Computed values

Within DFT-r2SCAN, Co substituting for Ni at the (011) twin boundary in MnP-type NiSi (substituting for Ni 2.7 Å from the boundary plane, one solute atom per 0.66 nm²) (remark: not checked against measurements) is found to have a segregation energy from a substitutional site in bulk NiSi (negative if bound) of 0.01 eV.